Simulation summary

formula	symmetry	system	functional	result
tantalum	Im3̄m, #229	in tension along [111], other stresses relaxed	PBEsol	true axial stress σ_t under 1% tensile strain 2.07 GPa; true axial stress σ_t under 2.5% tensile strain 4.95 GPa; true axial stress σ_t under 5% tensile strain 8.99 GPa; true axial stress σ_t under 7.5% tensile strain 11.4 GPa; true axial stress σ_t under 8.1% tensile strain 11.5 GPa; true axial stress σ_t under 8.8% tensile strain 11.6 GPa
Si	Fd-3m	in tension along [211], other stresses relaxed	PBEsol	true axial stress σ_t under 1% tensile strain 1.56 GPa; true axial stress σ_t under 2.5% tensile strain 3.88 GPa; true axial stress σ_t under 5% tensile strain 7.54 GPa; true axial stress σ_t under 7.5% tensile strain 11.0 GPa; true axial stress σ_t under 10% tensile strain 13.9 GPa; true axial stress σ_t under 12.5% tensile strain 16.5 GPa
aluminum nitride	P6₃mc, #186	wurtzite structure, under a constant hydrostatic tension of 2 GPa, in tension along [0001], other stresses relaxed, stress and strain counted from the hydrostatic state	PBEsol	true axial stress σ_t under 1% tensile strain 3.15 GPa; true axial stress σ_t under 2.5% tensile strain 8.05 GPa; true axial stress σ_t under 5% tensile strain 16.3 GPa; true axial stress σ_t under 7.5% tensile strain 24.1 GPa; true axial stress σ_t under 10% tensile strain 30.9 GPa; true axial stress σ_t under 12.5% tensile strain 35.9 GPa
tungsten disilicide	I4/mmm, #139	C11b structure, in uniaxial strain normal to (110), lateral lattice held	PBEsol	true axial stress σ_t under 1.2% tensile strain 5.70 GPa; true axial stress σ_t under 3% tensile strain 13.3 GPa; true axial stress σ_t under 6% tensile strain 23.4 GPa; true axial stress σ_t under 9% tensile strain 30.9 GPa